a-InGaZnO (In:Ga:Zn = 3:1:2), O atom (bonded to 3 In and 1 Ga; 2.54 Å from the defect) at an O vacancy holding two H (charge 0; as two H on metals; the missing O was bonded to 4 In; nearest metals In at 1.9 Å, In at 2.2 Å, In at 2.4 Å, In at 2.4 Å and Ga at 3.4 Å)
functional: HSE06 on r²SCAN geometries
remark: such values missed their lab check; a learned potential made the glass
nuclear quadrupole coupling constant C_Q of ¹⁷O: -2.65 MHz

underdense amorphous InGaZnO4 of density 4.75 g/cm³, O atom (bonded to 2 In and 2 Zn; 3.77 Å from the defect) at an O vacancy holding one H (charge +1; as H on metal; the missing O was bonded to 2 In, 1 Ga and 1 Zn; nearest metals Zn at 2.1 Å, Ga at 2.2 Å, In at 2.6 Å, In at 2.7 Å and Ga at 3.3 Å)
functional: r2SCAN
remark: such values missed their lab check; a learned potential made the glass
nuclear quadrupole coupling constant C_Q of ¹⁷O: 2.83 MHz
electric field gradient asymmetry parameter: 0.39